We ran r²SCAN on the cesium thallium tin sulfide CsTl₃Sn₄S₆ [R3] and found that its clamped-ion permittivity ε_∞ computed with the r2SCAN functional is 6.61. We ran r²SCAN on M-yttrium orthotantalate and found that its clamped-ion permittivity ε_∞ computed with the r2SCAN functional is 4.29. We ran r²SCAN on magnesium tellurite molybdate [P2₁2₁2] and found that its clamped-ion permittivity ε_∞ computed with the r2SCAN functional is 4.23. We ran r²SCAN on Bi₃F₁₆Rb₄Sb [P1] and found that its clamped-ion permittivity ε_∞ computed with the r2SCAN functional is 2.67. We ran r²SCAN on Cd₅I₄P₂ [C222] and found that its clamped-ion permittivity ε_∞ computed with the r2SCAN functional is 5.76. We ran r²SCAN on PtInTaO6 [P42nm] and found that its clamped-ion permittivity ε_∞ computed with the r2SCAN functional is 6.04. When GaAlO3 [R3c] is calculated with r²SCAN, the clamped-ion permittivity ε_∞ computed with the r2SCAN functional is 3.52. We ran r²SCAN on hexagonal GaO₃Y [P6₃cm] and found that its clamped-ion permittivity ε_∞ computed with the r2SCAN functional is 3.90.